Calculated properties

Within G0W0@ωB97X-D3(BJ)//ωB97X-D3(BJ), gaseous YCl2(NMe2) (name: dichloro(dimethylamido)yttrium) (remark: not checked against measurements) is found to have a binding energy of occupied level 13 (counted from the highest, with levels of like energy grouped) of 23.1 eV, a binding energy of occupied level 14 (counted from the highest, with levels of like energy grouped) of 23.6 eV, a binding energy of occupied level 15 (counted from the highest, with levels of like energy grouped) of 27.3 eV and a binding energy of occupied level 16 (counted from the highest, with levels of like energy grouped) of 33.1 eV.

Within G0W0@ωB97X-D3(BJ)//ωB97X-D3(BJ), gaseous ZrCpF2 (name: (cyclopentadienyl)difluorozirconium) (remark: not checked against measurements) is found to have a binding energy of occupied level 13 (counted from the highest, with levels of like energy grouped) of 14.7 eV, a binding energy of occupied level 14 (counted from the highest, with levels of like energy grouped) of 18.1 eV, a binding energy of occupied level 15 (counted from the highest, with levels of like energy grouped) of 18.6 eV, a binding energy of occupied level 16 (counted from the highest, with levels of like energy grouped) of 23.1 eV, a binding energy of occupied level 17 (counted from the highest, with levels of like energy grouped) of 27.5 eV and a binding energy of occupied level 18 (counted from the highest, with levels of like energy grouped) of 33.5 eV.

Within G0W0@ωB97X-D3(BJ)//ωB97X-D3(BJ), gaseous LaPhCl2 (name: dichloro(phenyl)lanthanum) (remark: not checked against measurements) is found to have a binding energy of occupied level 13 (counted from the highest, with levels of like energy grouped) of 15.8 eV, a binding energy of occupied level 14 (counted from the highest, with levels of like energy grouped) of 17.4 eV, a binding energy of occupied level 15 (counted from the highest, with levels of like energy grouped) of 19.4 eV, a binding energy of occupied level 16 (counted from the highest, with levels of like energy grouped) of 19.9 eV, a binding energy of occupied level 17 (counted from the highest, with levels of like energy grouped) of 22.7 eV and a binding energy of occupied level 18 (counted from the highest, with levels of like energy grouped) of 23.2 eV.

Within G0W0@ωB97X-D3(BJ)//ωB97X-D3(BJ), gaseous Ni(dmae)2 (name: bis(2-dimethylaminoethoxo)nickel) (remark: not checked against measurements) is found to have a binding energy of occupied level 13 (counted from the highest, with levels of like energy grouped) of 12.8 eV, a binding energy of occupied level 14 (counted from the highest, with levels of like energy grouped) of 13.1 eV, a binding energy of occupied level 15 (counted from the highest, with levels of like energy grouped) of 13.1 eV, a binding energy of occupied level 16 (counted from the highest, with levels of like energy grouped) of 13.4 eV, a binding energy of occupied level 17 (counted from the highest, with levels of like energy grouped) of 14.1 eV and a binding energy of occupied level 18 (counted from the highest, with levels of like energy grouped) of 14.3 eV.

Within G0W0@ωB97X-D3(BJ)//ωB97X-D3(BJ), gaseous Ga(NH2)2 (name: diamidogallium) (remark: not checked against measurements) is found to have a binding energy of occupied level 13 (counted from the highest, with levels of like energy grouped) of 25.4 eV, a binding energy of occupied level 14 (counted from the highest, with levels of like energy grouped) of 26.0 eV, a binding energy of occupied level 15 (counted from the highest, with levels of like energy grouped) of 26.6 eV and a binding energy of occupied level 16 (counted from the highest, with levels of like energy grouped) of 26.6 eV.